B2 PtSc / DFT (PBEsol) / K_0 153 GPa